Computed values

## Si–O bond scission in Si(OSiH<sub>3</sub>)F<sub>2</sub>-OSiH<sub>3</sub>, a molecular model of SiO<sub>2</sub>, via acidic hydrolysis with H<sub>3</sub>O⁺ in water, no extra explicit waters, [etchant] = 1 mol/L, by an associative mechanism
ωB97M-V/SMD//B3LYP-D4 results
remark: this method missed its lab check; the change with temperature is unreliable; with so few waters the barrier may be far off
activation free energy at 80 °C (largest rise from the reactants or any earlier minimum): 109.9 kJ mol⁻¹
log₁₀(k<sub>TST</sub>/s⁻¹) per bond (80 °C, [etchant] = 1 M): -3.4
activation free energy at 160 °C (largest rise from the reactants or any earlier minimum): 120.4 kJ mol⁻¹
log₁₀(k<sub>TST</sub>/s⁻¹) per bond (160 °C, [etchant] = 1 M): -1.6

## HF<sub>2</sub>⁻ attack on cluster-modeled low-k organosilicate (Si(CH<sub>3</sub>)(OH)<sub>2</sub>-OSiH<sub>3</sub>) in water with Si-O bond rupture, with 4 extra explicit water molecules and 1 M etchant, via an associative route
ωB97M-V/SMD//B3LYP-D4 results
remark: this method missed its lab check; the change with temperature is unreliable
activation free energy at 80 °C (largest rise from the reactants or any earlier minimum): 68.9 kJ mol⁻¹
log₁₀(k<sub>TST</sub>/s⁻¹) per bond (80 °C, [etchant] = 1 M): 2.7

## aqueous-phase Al–O bond scission by HF + H3O⁺ in the Al2O3 model cluster AlCl2(H2O)-OAl(OH)2(H2O), explicit solvation by 3 extra waters, 1 molar etchant in preassociated form, bond from metal to entering group formed first
ωB97M-V/SMD//B3LYP-D4 results
remark: this method missed its lab check; the change with temperature is unreliable; the metal has fewer neighbors than in many solids, so may react far more easily than its film; the metal may hold too few waters; ωB97M-V's barriers on metals are below measured ones; forms with a further bridge, which can be much lower, were left out
activation free energy at 80 °C (largest rise from the reactants or any earlier minimum): 46.4 kJ mol⁻¹
decadic logarithm of the Eyring–Polanyi rate per bond in s⁻¹ at 80 °C with the pre-formed etchant complex at 1 mol dm⁻³: 6.0

## oxidative attack of HO<sub>2</sub>⁻ on the Si–Si bond of the SiH(SiH<sub>3</sub>)<sub>2</sub>–SiH<sub>3</sub> cluster model of Si in water, 1 M etchant, +4 explicit H2O, multi-step oxidation
ωB97M-V/SMD//B3LYP-D4 results
remark: this method missed its lab check; the change with temperature is unreliable
activation free energy at 80 °C (largest rise from the reactants or any earlier minimum): 60.7 kJ mol⁻¹
log₁₀(k<sub>TST</sub>/s⁻¹) per bond (80 °C, [etchant] = 1 M): 3.9

## HF<sub>2</sub>⁻-mediated Ta–O bond scission in the Ta<sub>2</sub>O<sub>5</sub> model cluster TaO(OH)<sub>2</sub>-OTaO(OH)<sub>2</sub> in water, extra explicit waters: 2, etchant: 1 M, path: new group binds to the metal first
ωB97M-V/SMD//B3LYP-D4 results
remark: this method missed its lab check; the change with temperature is unreliable; the metal has fewer neighbors than in many solids, so may react far more easily than its film; the metal may hold too few waters; ωB97M-V's barriers on metals are below measured ones; forms with a further bridge, which can be much lower, were left out
activation free energy at 80 °C (largest rise from the reactants or any earlier minimum): 70.5 kJ mol⁻¹
log₁₀(k<sub>TST</sub>/s⁻¹) per bond (80 °C, [etchant] = 1 M): 2.4

## the aqueous cleavage of the Ta-O bond of TaO(OH)2-OTaO(OH)2 (a cluster model of Ta2O5) by OH⁻, 4 further explicit waters, etchant at 1 mol/L, hydrolysis
ωB97M-V/SMD//B3LYP-D4 results
remark: this method missed its lab check; the change with temperature is unreliable; the metal has fewer neighbors than in many solids, so may react far more easily than its film; the metal may hold too few waters; ωB97M-V's barriers on metals are below measured ones; forms with a further bridge, which can be much lower, were left out
activation free energy at 80 °C (largest rise from the reactants or any earlier minimum): 58.1 kJ mol⁻¹
log₁₀(k<sub>TST</sub>/s⁻¹) per bond (80 °C, [etchant] = 1 M): 4.3

## SiHF<sub>2</sub>-SiH<sub>3</sub> + HF + H<sub>3</sub>O⁺ (aqueous Si–Si cleavage, Si cluster model), 3 extra explicit H2O, [preassociated etchant] = 1 M, associative mechanism
ωB97M-V/SMD//B3LYP-D4 results
remark: this method missed its lab check; the change with temperature is unreliable
activation free energy at 80 °C (largest rise from the reactants or any earlier minimum): 119.8 kJ mol⁻¹
decadic logarithm of the Eyring–Polanyi rate per bond in s⁻¹ at 80 °C with the pre-formed etchant complex at 1 mol dm⁻³: -4.9

## Si-O cleavage in Si(CH<sub>2</sub>CH<sub>2</sub>CF<sub>3</sub>)(OH)<sub>2</sub>-OSiH<sub>3</sub>, a model cluster for a low-k film or a monolayer of silane, by HF(aq) accompanied by H<sub>3</sub>O⁺, 3 extra explicit H2O, [preassociated etchant] = 1 M, associative mechanism
ωB97M-V/SMD//B3LYP-D4 results
remark: this method missed its lab check; the change with temperature is unreliable
activation free energy at 80 °C (largest rise from the reactants or any earlier minimum): 83.0 kJ mol⁻¹
decadic logarithm of the Eyring–Polanyi rate per bond in s⁻¹ at 80 °C with the pre-formed etchant complex at 1 mol dm⁻³: 0.6

## HF-mediated oxidation of the Ge-H linkage of cluster GeH(SiH<sub>3</sub>)<sub>2</sub>-H (SiGe model) by H<sub>2</sub>O<sub>2</sub> in H2O, 3 additional explicit water molecules, 1 M preassociated etchant, single-step oxidation
ωB97M-V/SMD//B3LYP-D4 results
remark: this method missed its lab check; the change with temperature is unreliable; B3LYP-D4 and ωB97M-V disagree, so the saddle may be misplaced; probably too high, as this functional overestimates saddles with a long O-O bond; ωB97M-V's barriers for Ge and SiGe are far above those from measured etch rates
activation free energy at 80 °C (largest rise from the reactants or any earlier minimum): 157.5 kJ mol⁻¹
decadic logarithm of the Eyring–Polanyi rate per bond in s⁻¹ at 80 °C with the pre-formed etchant complex at 1 mol dm⁻³: -10.4

## HF-induced splitting of YF<sub>2</sub>(H<sub>2</sub>O)-OY(OH)<sub>2</sub>(H<sub>2</sub>O) (Y<sub>2</sub>O<sub>3</sub> model cluster) at its Y–O bond under aqueous conditions, extra explicit waters: 3, etchant: 1 M, path: new group binds to the metal first
ωB97M-V/SMD//B3LYP-D4 results
remark: this method missed its lab check; the change with temperature is unreliable; the metal has fewer neighbors than in many solids, so may react far more easily than its film; the metal may hold too few waters; ωB97M-V's barriers on metals are below measured ones; forms with a further bridge, which can be much lower, were left out
activation free energy at 80 °C (largest rise from the reactants or any earlier minimum): 36.1 kJ mol⁻¹
log₁₀(k<sub>TST</sub>/s⁻¹) per bond (80 °C, [etchant] = 1 M): 7.5

## Ge silicate Ge-O scission by HF with H<sub>3</sub>O⁺ (aqueous, cluster model GeF<sub>3</sub>-OSi(OH)<sub>3</sub>), 3 extra explicit H2O, [preassociated etchant] = 1 M, associative mechanism
ωB97M-V/SMD//B3LYP-D4 results
remark: this method missed its lab check; the change with temperature is unreliable
activation free energy at 80 °C (largest rise from the reactants or any earlier minimum): 40.1 kJ mol⁻¹
decadic logarithm of the Eyring–Polanyi rate per bond in s⁻¹ at 80 °C with the pre-formed etchant complex at 1 mol dm⁻³: 6.9

## Si-C bond rupture in the Si(OH)<sub>3</sub>-C<sub>6</sub>H<sub>5</sub> model cluster by acid hydrolysis with H<sub>3</sub>O⁺(aq), representing a pristine or plasma-processed low-k film, explicit solvation by 3 extra waters, 1 molar etchant, direct channel, not via an adduct
ωB97M-V/SMD//B3LYP-D4 results
remark: this method missed its lab check; the change with temperature is unreliable; probably too high, as the hydronium must stay beside the bond
activation free energy at 80 °C (largest rise from the reactants or any earlier minimum): 141.2 kJ mol⁻¹
log₁₀(k<sub>TST</sub>/s⁻¹) per bond (80 °C, [etchant] = 1 M): -8.0
activation free energy at 160 °C (largest rise from the reactants or any earlier minimum): 157.6 kJ mol⁻¹
log₁₀(k<sub>TST</sub>/s⁻¹) per bond (160 °C, [etchant] = 1 M): -6.1

## aqueous cleavage of the Si-Si bond of SiF2-Si on an edge of a ten-atom cage cut from silicon and capped with H, as on a (100) face (a cluster model of silicon) by acid hydrolysis with H3O⁺, with 3 extra explicit water molecules and 1 M etchant, via an associative route
ωB97M-V/SMD//B3LYP-D4 results
remark: this method missed its lab check; the change with temperature is unreliable; rough, as its top isn't a saddle; probably too high, as the hydronium must stay beside the bond
activation free energy at 80 °C (largest rise from the reactants or any earlier minimum): 143.7 kJ mol⁻¹
log₁₀(k<sub>TST</sub>/s⁻¹) per bond (80 °C, [etchant] = 1 M): -8.4
activation free energy at 160 °C (largest rise from the reactants or any earlier minimum): 161.3 kJ mol⁻¹
log₁₀(k<sub>TST</sub>/s⁻¹) per bond (160 °C, [etchant] = 1 M): -6.5

## cleavage of the Si–N bond in the silicon nitride model cluster SiH(OH)<sub>2</sub>-NHSiH<sub>3</sub> by aqueous HF<sub>2</sub>⁻ in the presence of NH<sub>4</sub>⁺, 3 extra explicit H2O, [preassociated etchant] = 1 M, associative mechanism
ωB97M-V/SMD//B3LYP-D4 results
remark: this method missed its lab check; the change with temperature is unreliable; ωB97M-V's Si-N barriers are far below those from measured etch rates
activation free energy at 80 °C (largest rise from the reactants or any earlier minimum): 60.5 kJ mol⁻¹
decadic logarithm of the Eyring–Polanyi rate per bond in s⁻¹ at 80 °C with the pre-formed etchant complex at 1 mol dm⁻³: 3.9

## oxidation of the Ge–Ge bond in the Ge model cluster GeH<sub>2</sub>(GeH<sub>3</sub>)-GeH<sub>3</sub> by aqueous H<sub>2</sub>O<sub>2</sub>, microsolvated by 2 additional waters, 1 mol/L etchant, concerted oxidation
ωB97M-V/SMD//B3LYP-D4 results
remark: this method missed its lab check; the change with temperature is unreliable; ωB97M-V's barriers for Ge and SiGe are far above those from measured etch rates
activation free energy at 80 °C (largest rise from the reactants or any earlier minimum): 176.1 kJ mol⁻¹
log₁₀(k<sub>TST</sub>/s⁻¹) per bond (80 °C, [etchant] = 1 M): -13.2

## H<sub>2</sub>SO<sub>4</sub>-induced splitting of In(OH)<sub>2</sub>(H<sub>2</sub>O)-PH<sub>2</sub> (InP model cluster) at its In–P bond under aqueous conditions, extra explicit H2O: 3, etchant: 1 mol/L, preassociated, pathway: metal binds incoming ligand first
ωB97M-V/SMD//B3LYP-D4 results
remark: this method missed its lab check; the change with temperature is unreliable; the metal has fewer neighbors than in many solids, so may react far more easily than its film; the metal may hold too few waters; ωB97M-V's barriers on metals are below measured ones
Δ‡G at 80 °C (greatest increase from the reactants or any preceding local minimum, counting those off the path): 88.1 kJ mol⁻¹
decadic logarithm of the Eyring–Polanyi rate per bond in s⁻¹ at 80 °C with the pre-formed etchant complex at 1 mol dm⁻³: -0.2
Δ‡G at 160 °C (greatest increase from the reactants or any preceding local minimum, counting those off the path): 88.8 kJ mol⁻¹
decadic logarithm of the Eyring–Polanyi rate per bond in s⁻¹ at 160 °C with the pre-formed etchant complex at 1 mol dm⁻³: 2.3

## Si–Si cleavage step in silicon wet etching by aqueous OH⁻ with N(CH<sub>3</sub>)<sub>4</sub>⁺ (cluster model SiH<sub>2</sub>F-SiH<sub>3</sub>), 3 extra explicit H2O, [preassociated etchant] = 1 M, associative mechanism
ωB97M-V/SMD//B3LYP-D4 results
remark: this method missed its lab check; the change with temperature is unreliable; rough, as its top isn't a saddle
activation free energy at 80 °C (largest rise from the reactants or any earlier minimum): 35.4 kJ mol⁻¹
decadic logarithm of the Eyring–Polanyi rate per bond in s⁻¹ at 80 °C with the pre-formed etchant complex at 1 mol dm⁻³: 7.6

## the aqueous cleavage of the Si-O bond of Si(OH)3-OAl(OH)2(H2O) (a cluster model of a silicate of Al) by acid hydrolysis with H3O⁺, 3 further explicit waters, etchant at 1 mol/L, associative path
ωB97M-V/SMD//B3LYP-D4 results
remark: this method missed its lab check; the change with temperature is unreliable; the metal has fewer neighbors than in many solids, so may react far more easily than its film; the metal may hold too few waters; forms with a further bridge, which can be much lower, were left out
activation free energy at 80 °C (largest rise from the reactants or any earlier minimum): 73.6 kJ mol⁻¹
log₁₀(k<sub>TST</sub>/s⁻¹) per bond (80 °C, [etchant] = 1 M): 2.0
activation free energy at 160 °C (largest rise from the reactants or any earlier minimum): 76.8 kJ mol⁻¹
log₁₀(k<sub>TST</sub>/s⁻¹) per bond (160 °C, [etchant] = 1 M): 3.7

## splitting of the silicon–bromine bond of Si(SiH<sub>3</sub>)<sub>3</sub>–Br (a cluster mimicking silicon etched with a halogen) by HF<sub>2</sub>⁻ in water, with 4 extra explicit water molecules and 1 M etchant, via an associative route
ωB97M-V/SMD//B3LYP-D4 results
remark: this method missed its lab check; the change with temperature is unreliable; rough, as its top isn't a saddle
activation free energy at 80 °C (largest rise from the reactants or any earlier minimum): 25.0 kJ mol⁻¹
log₁₀(k<sub>TST</sub>/s⁻¹) per bond (80 °C, [etchant] = 1 M): 9.2

## aqueous cleavage of the Ge-O bond of Ge(GeH3)3-OH (a cluster model of germanium) by OH⁻, with 3 extra explicit water molecules and 1 M etchant, via an associative route
ωB97M-V/SMD//B3LYP-D4 results
remark: this method missed its lab check; the change with temperature is unreliable; rough, as its top isn't a saddle
activation free energy at 80 °C (largest rise from the reactants or any earlier minimum): 47.2 kJ mol⁻¹
log₁₀(k<sub>TST</sub>/s⁻¹) per bond (80 °C, [etchant] = 1 M): 5.9

## wet chemical oxidation of the Si-Si bond of SiH(SiH<sub>3</sub>)<sub>2</sub>-SiH<sub>3</sub> (Si cluster model) with aqueous H<sub>2</sub>O<sub>2</sub>, 1 M etchant, +4 explicit H2O, multi-step oxidation
ωB97M-V/SMD//B3LYP-D4 results
remark: this method missed its lab check; the change with temperature is unreliable
activation free energy at 80 °C (largest rise from the reactants or any earlier minimum): 145.9 kJ mol⁻¹
log₁₀(k<sub>TST</sub>/s⁻¹) per bond (80 °C, [etchant] = 1 M): -8.7

## aqueous OH⁻ etching of the Si-O bond of Si(CH<sub>3</sub>)<sub>2</sub>-O in the ring cluster Si(CH<sub>3</sub>)<sub>2</sub>O(SiH<sub>2</sub>O)<sub>3</sub> (model of a low-k organosilicate dielectric), with 3 extra explicit water molecules and 1 M etchant, via an associative route
ωB97M-V/SMD//B3LYP-D4 results
remark: this method missed its lab check; the change with temperature is unreliable
activation free energy at 80 °C (largest rise from the reactants or any earlier minimum): 78.6 kJ mol⁻¹
log₁₀(k<sub>TST</sub>/s⁻¹) per bond (80 °C, [etchant] = 1 M): 1.2

## oxidative attack of HO<sub>2</sub>⁻ on the Si–Si bond of the Si(SiH<sub>3</sub>)F<sub>2</sub>–SiH<sub>3</sub> cluster model of Si in water, 1 M etchant, +6 explicit H2O, multi-step oxidation
ωB97M-V/SMD//B3LYP-D4 results
remark: this method missed its lab check; the change with temperature is unreliable; another of the molecules may react from a side branch more easily
activation free energy at 80 °C (largest rise from the reactants or any earlier minimum): 30.1 kJ mol⁻¹
log₁₀(k<sub>TST</sub>/s⁻¹) per bond (80 °C, [etchant] = 1 M): 8.4

## NH<sub>3</sub>-assisted hydrolysis of the Si-O bond of Si(OH)<sub>3</sub>-OH in aqueous solution, with 3 extra explicit water molecules and 1 M etchant, via an associative route
ωB97M-V/SMD//B3LYP-D4 results
remark: this method missed its lab check; the change with temperature is unreliable
activation free energy at 80 °C (largest rise from the reactants or any earlier minimum): 69.7 kJ mol⁻¹
log₁₀(k<sub>TST</sub>/s⁻¹) per bond (80 °C, [etchant] = 1 M): 2.6

## HF<sub>2</sub>⁻-induced Ge-H bond rupture in the Ge(SiH<sub>3</sub>)<sub>3</sub>-H cluster of SiGe, with NH<sub>4</sub>⁺, in water, adduct-free direct pathway, 1 M etchant as a preformed complex, 3 added explicit waters
ωB97M-V/SMD//B3LYP-D4 results
remark: this method missed its lab check; the change with temperature is unreliable; ωB97M-V's barriers for Ge and SiGe are far above those from measured etch rates
activation free energy at 80 °C (largest rise from the reactants or any earlier minimum): 144.4 kJ mol⁻¹
decadic logarithm of the Eyring–Polanyi rate per bond in s⁻¹ at 80 °C with the pre-formed etchant complex at 1 mol dm⁻³: -8.5

## aqueous HO<sub>2</sub>⁻ oxidizing the Si-Si bond of the silicon model cluster SiH<sub>3</sub>-SiH<sub>3</sub>, non-concerted oxidation, 1 mol dm⁻³ etchant, no further explicit water molecules
ωB97M-V/SMD//B3LYP-D4 results
remark: this method missed its lab check; the change with temperature is unreliable; with so few waters the barrier may be far off
activation free energy at 80 °C (largest rise from the reactants or any earlier minimum): 36.5 kJ mol⁻¹
log₁₀(k<sub>TST</sub>/s⁻¹) per bond (80 °C, [etchant] = 1 M): 7.5

## Ge(GeH<sub>3</sub>)(OH)<sub>2</sub>-GeH<sub>3</sub> + F⁻ reaction in water (Ge-Ge cleavage, Ge cluster model), with 2 extra explicit water molecules and 1 M etchant, via an associative route
ωB97M-V/SMD//B3LYP-D4 results
remark: this method missed its lab check; the change with temperature is unreliable; ωB97M-V's barriers for Ge and SiGe are far above those from measured etch rates
activation free energy at 80 °C (largest rise from the reactants or any earlier minimum): 116.6 kJ mol⁻¹
log₁₀(k<sub>TST</sub>/s⁻¹) per bond (80 °C, [etchant] = 1 M): -4.4

## aqueous oxidation of the SiF<sub>2</sub>-Si back bond at an edge site of an H-capped Si10 cluster modelling silicon (100), by H<sub>2</sub>O<sub>2</sub> with HF, multi-step oxidation pathway, 3 extra explicit waters, 1 mol L⁻¹ pre-associated etchant
ωB97M-V/SMD//B3LYP-D4 results
remark: this method missed its lab check; the change with temperature is unreliable
activation free energy at 80 °C (largest rise from the reactants or any earlier minimum): 69.9 kJ mol⁻¹
decadic logarithm of the Eyring–Polanyi rate per bond in s⁻¹ at 80 °C with the pre-formed etchant complex at 1 mol dm⁻³: 2.5

## aqueous cleavage of the Si-B bond of SiH2(OH)-BH3⁻ (a cluster model of boron-doped silicon) by HF with H3O⁺, adduct-free direct pathway, 1 M etchant as a preformed complex, 3 added explicit waters
ωB97M-V/SMD//B3LYP-D4 results
remark: this method missed its lab check; the change with temperature is unreliable
activation free energy at 80 °C (largest rise from the reactants or any earlier minimum): 75.4 kJ mol⁻¹
decadic logarithm of the Eyring–Polanyi rate per bond in s⁻¹ at 80 °C with the pre-formed etchant complex at 1 mol dm⁻³: 1.7

## cleavage of the GeH-Ge back bond (the Ge-Ge bond) by aqueous OH⁻ at a corner of a ten-atom Ge cluster capped with H, representing a Ge(111) face, explicit solvation by 3 extra waters, 1 molar etchant, direct channel, not via an adduct
ωB97M-V/SMD//B3LYP-D4 results
remark: this method missed its lab check; the change with temperature is unreliable; ωB97M-V's barriers for Ge and SiGe are far above those from measured etch rates
activation free energy at 80 °C (largest rise from the reactants or any earlier minimum): 137.3 kJ mol⁻¹
log₁₀(k<sub>TST</sub>/s⁻¹) per bond (80 °C, [etchant] = 1 M): -7.4

## reaction Si(OH)<sub>3</sub>-SiF<sub>3</sub> + H2O (Si-Si cleavage, aqueous, Si cluster model), associative pathway in pure water, 3 extra explicit H2O
ωB97M-V/SMD//B3LYP-D4 results
remark: this method missed its lab check; the change with temperature is unreliable
activation free energy at 80 °C (largest rise from the reactants or any earlier minimum): 59.5 kJ mol⁻¹
log10 of the Eyring rate constant per bond (s⁻¹) in pure water at 80 °C: 4.1
activation free energy at 160 °C (largest rise from the reactants or any earlier minimum): 72.5 kJ mol⁻¹
log10 of the Eyring rate constant per bond (s⁻¹) in pure water at 160 °C: 4.2

## breaking of the Al-O bond by HCl(aq) in aluminum silicate modeled as the cluster Al(OH)<sub>2</sub>(H<sub>2</sub>O)-OSi(OH)<sub>3</sub>, extra explicit H2O: 3, etchant: 1 mol/L, preassociated, pathway: metal binds incoming ligand first
ωB97M-V/SMD//B3LYP-D4 results
remark: this method missed its lab check; the change with temperature is unreliable; the metal has fewer neighbors than in many solids, so may react far more easily than its film; the metal may hold too few waters; ωB97M-V's barriers on metals are below measured ones; forms with a further bridge, which can be much lower, were left out
activation free energy at 80 °C (largest rise from the reactants or any earlier minimum): 61.9 kJ mol⁻¹
decadic logarithm of the Eyring–Polanyi rate per bond in s⁻¹ at 80 °C with the pre-formed etchant complex at 1 mol dm⁻³: 3.7